First-principles data

Task: estimate the HSE03+SOC result for a (001)-oriented surface of AuCuSeS3 [P21/m, #11] (film thickness 22.9 Å).
Answer: electron affinity 4.43 eV

Task: estimate the TASK result for a (11-20)-oriented surface of Ca2SnTe3 [P-3m1, #164] (film thickness 8.9 Å).
Answer: electron affinity 2.23 eV

Task: estimate the r2SCAN meta-GGA result for a 2D sheet of Hf3TiS5Se3 (remark: doubtful).
Answer: electron affinity 5.40 eV

Q: What does optPBE-vdW give for a (100)-oriented surface of BeCdSn2As4 [I-4, #82] (film thickness 14.5 Å)?
A: The electron affinity is 4.10 eV.

Q: What does r2SCAN meta-GGA give for a (100)-oriented surface of Cs2VF4 [I4/mmm, #139] (film thickness 4.2 Å) (remark: not the ground state)?
A: The electron affinity is 0.56 eV.

Task: estimate the HISS+SOC result for the (010) surface of CsOsNO3 [Pnma] (7.3 Å film).
Answer: electron affinity 3.49 eV

Task: estimate the HSE06 hybrid DFT result for a (111)-oriented surface of Rb2ReI6 [Fm-3m, #225] (film thickness 13.0 Å) (remark: not the ground state).
Answer: electron affinity 3.93 eV

Task: estimate the vdW-DF3-opt1 result for a (11-20)-oriented surface of HgZn2S2Se [R3m, #160] (film thickness 5.9 Å).
Answer: electron affinity 4.37 eV

Task: estimate the HSEsol result for a (100)-oriented surface of ordered Ge0.25Si0.75 [P-4m2, #115] (H-terminated 5.8 Å slab).
Answer: electron affinity 3.06 eV

Q: What does r2SCAN meta-GGA give for a (11-20)-oriented surface of InCrO2 [R-3m, #166] (film thickness 6.0 Å)?
A: The electron affinity is 3.91 eV.

Task: estimate the HISS result for a 2D sheet of CoO8Cl2 [R-3, #148] (1-layer).
Answer: electron affinity 3.85 eV

Task: estimate the vdW-DF3-opt1 result for a (001)-oriented surface of Ca2BiF [P21/c, #14] (film thickness 3.4 Å).
Answer: electron affinity 2.97 eV

Q: What does HSE06 hybrid DFT give for the (11-20) surface of SnGe8C [R3m] (7.9 Å film)?
A: The electron affinity is 4.49 eV.

Q: What does HSEsol give for a 2D sheet of Sc2BiSbTe6 [Cm, #8] (2-layer-thick film) (remark: doubtful)?
A: The electron affinity is 4.39 eV.

Task: estimate the HSE06 hybrid DFT result for a (101)-oriented surface of BaCaAsF [P4/nmm, #129] (film thickness 8.4 Å) (remark: doubtful: the cells may differ in a second way, such as a distortion that only some of them made, so their differences needn't come from the stated change).
Answer: electron affinity 1.79 eV

Task: estimate the mTASK result for a slab cut parallel to the (110) plane of BeGeN2 (ca. 7 Å thick, in the ordered crystal's own setting, outermost Be sites occupied by Mg).
Answer: electron affinity 1.63 eV

Q: What does r²SCAN+D4 give for a (100)-oriented surface of Ba2Sr2P2O [I4/mmm, #139] (film thickness 4.8 Å)?
A: The electron affinity is 1.35 eV.

Task: estimate the DFT-LDA result for a slab cut parallel to the (11-20) plane of YTlGeBr6 (thickness: approx. 14 Å, indexing: ordered cell).
Answer: electron affinity 3.54 eV

Q: What does GGA-PBEsol give for the (001) surface of Sc2TiO5 [Cmcm] (20.0 Å film)?
A: The electron affinity is 4.19 eV.

Q: What does GGA-PBEsol give for a (101)-oriented surface of cuprous oxide [P43212, #96] (film thickness 10.5 Å) (remark: doubtful: the cells may differ in a second way, such as a distortion that only some of them made, so their differences needn't come from the stated change)?
A: The electron affinity is 4.76 eV.
Measurements on Cu2O (Pn-3m) find an electron affinity of 3.1 eV (approximate value).

Q: What does HSE12 give for a sheet of InGa5Se2S4 [Cm] (2 layers) (remark: doubtful)?
A: The electron affinity is 3.91 eV.

Q: What does r2SCAN meta-GGA give for a (100)-oriented surface of Cs2TlSb [Imm2, #44] (film thickness 9.2 Å)?
A: The electron affinity is 0.96 eV.

Q: What does rev-vdW-DF2 give for a 2D sheet of ordered WS1.5Te0.5 [C2/m, #12] (2-layer-thick film)?
A: The electron affinity is 3.58 eV.

Task: estimate the HISS result for the (010) surface of Y5ScN6 [C2/m] (5.1 Å film).
Answer: electron affinity 2.24 eV